Simulation summary

| Compound | Symmetry | Case | Method | Theoretical lowest direct bandgap [eV] |
|---|---|---|---|---|
| trigonal Hf2TiS2Se4 | P-3m1 | - | HSE06 | 0.491 |
| WSe3O12 | C2 | -2% uniaxial strain along [001] | N12 | 0.396 |
| monoclinic C10F8N2 | P2_1/c | - | GW (G0W0@r2SCAN) | 5.741 |
| rhombohedral TiSHCl | R3m | +0.8% biaxial strain parallel to (0001) | r2SCAN | 1.665 |